DFT results

At the DFT (PBEsol) level, InAu2AsTe4 in P1 shows a volume of 30.3 Å³/atom.
At the HSE06 hybrid DFT level, GeSn2Te2Se in C2 shows a mean electron effective mass of 0.15 m_e.
According to HSE06 hybrid DFT, ScSnTe in P4/nmm has a volume of 25.1 Å³/atom.
At the SevenNet-0 (machine-learned potential) level, BaGa2O4 (barium gallate) in C2 shows a volume of 16.4 Å³/atom.
According to HSE06 hybrid DFT, Al4PAs2Sb in R3m (+3% uniaxial strain along [0001]) has a theoretical smallest direct gap of 1.224 eV.
At the r2SCAN+rVV10 level, Sc2As2STe5 in R3m shows a formation energy of -0.82 eV/atom.
According to rVV10, InSbTe3 in Cm has a density of states within about 0.4 eV of the Fermi level of 0.291 states/eV per atom.
According to TASK, Sr3BeN2O in P4/mmm has a hole mass (harmonic mean over directions) of 0.799 m_e.
At the DFT (PBEsol) level, Cd3HgSb4As3P in R3m shows a density of states within about 0.4 eV of the Fermi level of 0.381 states/eV per atom, a highest zone-centre vibration of the computed cell of 212.1 cm⁻¹ and an energy of mixing from Cd3HgSb4As4 and Cd3HgSb4P4 in the R3m structure of 3.127 meV/atom.
At the SG4 level, Ge4Si3C in Pm shows a density of states within about 0.2 eV of the Fermi level of 0.172 states/eV per atom.
At the MS-PBEl level, PdNi2Ga in P4/mmm shows a density of states within about 0.2 eV of the Fermi level of 0.513 states/eV per atom, a mean Fermi velocity of 3.289 10⁵ m/s, a spin polarisation near the Fermi level of -59.60 % and a largest spin moment on one atom of 0.498 μB.
According to DFT (PBEsol), Sc3Bi2Se in Immm (on the lattice of Sc3Sb2Se) (remark: without LO-TO splitting) has a highest zone-center phonon frequency of 248 cm-1.